Computed values

Mg8RuIr2 [Immm]; r2SCAN meta-GGA; wavelength (dip in reflectance): 400 nm; reflectance (dip in reflectance): 51 %
MgCrV(PO4)2F2 [P-1]; r2SCAN+U; gap slope with pressure: 2.5 meV/GPa; computed gap slope with log volume: -0.25 eV; computed least direct gap slope with log volume: -0.29 eV; log moment slope with log volume: 0.06; hydrostatic bulk modulus: 99.2 GPa
Ag4 F12 Sr1 [Im$\bar{3}$m]; r2SCAN meta-GGA; states at the Fermi level: 0.35 per eV per atom
AuCm$_{3}$O$_{6}$ [P$\bar{1}$]; r2SCAN meta-GGA; nearest neighbours (Au–O): 2.00 Å; nearest neighbours (Cm–O): 2.28 Å
In2 Pd9 Sb1 [P4/mmm]; r2SCAN meta-GGA; reflectance (450 nm): 62 %; reflectance (550 nm): 65 %; reflectance (633 nm): 65 %; reflectance (650 nm): 66 %
C$_{5}$H$_{7}$Cl$_{3}$O [P2$_{1}$/c]; r2SCAN+rVV10; electrons per atom (filled shells, C 2p): 2.8; band centre from the valence band top (filled shells, C 2p): -4.70 eV; electrons per atom (filled shells, H 1s): 0.7; band centre from the valence band top (filled shells, H 1s): -5.68 eV; electrons per atom (filled shells, O 2p): 4.6; band centre from the valence band top (filled shells, O 2p): -3.57 eV
MgHg4S5 [I-4m2]; r2SCAN + spin-orbit coupling; valence spin splitting: 4 meV; valence spin splitting coefficient α: 0.33 eV Å; conduction spin splitting: 1 meV; conduction spin splitting coefficient α: 0.28 eV Å
Ni13Cu3 [Amm2]; r2SCAN meta-GGA; nearest neighbours (Ni–Ni): 2.45 Å; nearest neighbours (Cu–Cu): 2.46 Å; nearest neighbours (Ni–Cu): 2.46 Å